Computed values

Calculations on SrLaAu2 (P4/mmm) with r2SCAN yield a reflectance (450 nm) of 24 %, a reflectance (550 nm) of 63 %, a reflectance (633 nm) of 63 % and a reflectance (650 nm) of 61 %. Calculations on PuKGeS3 (P21/m, No. 11) with r2SCAN+rVV10 yield a formation energy of -1.37 eV per atom. With r2SCAN+rVV10, we obtain for LaTl2CsCl6 (R3, No. 146) a distance to the next valence band of 0.36 eV. With r2SCAN, we obtain for FeCo5Al4 (P4/mmm) a volume of 11.4 Å³ per atom. With r2SCAN, we obtain for NaCl-type LuN a shear modulus of 155 GPa, a Young's modulus of 364 GPa, a Poisson ratio of 0.17, a density of 11.8 g/cm³, a hydrostatic bulk modulus of 186 GPa and a universal anisotropy index of 0.00. In experiments on it, the density is 11.52 g/cm³ (X-ray density). Calculations on Zn3Ni12Mn (P4/mmm, No. 123) with r2SCAN yield a field gradient Vzz (Mn) of -0.30 ×10²¹ V/m², a field gradient's asymmetry (Mn) of 0.00, a quadrupole coupling size (Mn) of 2.41 MHz and a highest NQR line (Mn) of 0.724 MHz. Calculations on CrBaNa2O4 (I-42m, No. 121) with r2SCAN+U shifted to the HSE06 gap yield an onset of direct absorption at 1 per μm of 4.00 eV, a computed onset above band gap of 0.15 eV, an onset of direct absorption at 10 per μm of 4.04 eV, a direct absorption at 589 nm of 0.00 per μm and an efficiency of an ideal solar cell 0.5 μm thick by direct absorption of 0.0 %. Calculations on LiSrAlF6 (P-31c) with r2SCAN yield a shear modulus of 31.9 GPa, a Young's modulus of 82.4 GPa, a Poisson ratio of 0.29, a density of 3.43 g/cm³, a hydrostatic bulk modulus of 65.9 GPa and a universal anisotropy index of 1.8. When it is measured, the Young's modulus is 109 GPa (trigonal, 300 K) and the density is 3.45 g/cm³ (trigonal, 300 K). With r2SCAN, we obtain for TiHfN (Cmmm, No. 65) a states at the Fermi level of 0.42 per eV per atom. With r2SCAN+rVV10, we obtain for Ca2GaSbSe5 (Cmc21) a bulk over shear modulus of 1.99, a longitudinal sound speed of 4.08 km/s, a transverse sound speed of 2.24 km/s, a mean sound speed of 2.50 km/s, a Debye temperature of 255 K and a minimum lattice thermal conductivity of 0.56 W/(m K). With r2SCAN, we obtain for ErRu2P2 (I4/mmm) a nearest neighbours (Ru–P) of 2.34 Å and a nearest neighbours (Er–P) of 3.08 Å. Calculations on Rb3Dy2TmTe6 (C2/m) with r2SCAN+rVV10 shifted to the HSE06 gap yield a refractive index at 589 nm (perpendicular to the ab plane) of 2.56, a refractive index at 589 nm (along b) of 2.82 and a refractive index at 589 nm (along a) of 2.82. With r2SCAN, we obtain for PdAuGa3 (Immm) a width of hyperbolic range of 0.00 eV and a mean interband ε2 from 800 to 2500 nm of 55. Calculations on Ba3TeSe2 (P-3m1) with r2SCAN+rVV10 yield an electrons per atom (filled shells, Ba 5p) of 6.0, a band centre from the valence band top (filled shells, Ba 5p) of -12.34 eV, an electrons per atom (filled shells, Te 5s) of 1.8, a band centre from the valence band top (filled shells, Te 5s) of -9.10 eV, an electrons per atom (filled shells, Te 5p) of 5.4 and a band centre from the valence band top (filled shells, Te 5p) of -0.79 eV. With HSE06, we obtain for IrBa2N2 (I4/mmm, No. 139) a computed band gap of 0.00 eV. With r2SCAN, we obtain for ZnGa2 (I4/mmm) a resistivity times mean free path along worst axis of 5.84 ×10⁻¹⁶ Ω m².